Crystal & System & Theory & Remark & Total electron impact ionisation cross-section at 8 eV [Å²] & Total electron impact ionisation cross-section at 10 eV [Å²] & Total electron impact ionisation cross-section at 12 eV [Å²] & Total electron impact ionisation cross-section at 15 eV [Å²] & Total electron impact ionisation cross-section at 20 eV [Å²] & Total electron impact ionisation cross-section at 30 eV [Å²] \\
\hline
gaseous InH2(AsH3) & name: (arsine)dihydridoindium & binary-encounter-Bethe (BEB) theory on G0W0 levels//ωB97X-D3(BJ) & not checked against measurements & 0.313 & 0.819 & 1.74 & 3.31 & 5.94 & 9.09 \\